First-principles data

rev-vdW-DF2 predicts that an ordered monolayer of the thiol C11H24OS (R-SH → RS* + ½ H2, R = 11-hydroxyundecyl) on clean Mo(110) (remark: this kind of calculation missed its lab check) has a packing density with the lowest energy per molecule (out of 3.58, 4.09 and 4.77) of 3.58 molecules/nm². optB88-vdW on rev-vdW-DF2 geometries gives an ordered monolayer of the phosphonic acid C4H11O3P (R-PO(OH)2 → RPO3H* + H*, R = butyl, H* on a surface anion) on bare (0001) surface of α-Al2O3 (remark: this kind of calculation missed its lab check; at one density or more, protons moved, so the layer isn't quite the equation's product; at one density or more, includes a rearrangement of the surface) a packing density with the lowest energy per molecule (out of 2.56, 3.41 and 5.11) of 2.56 molecules/nm².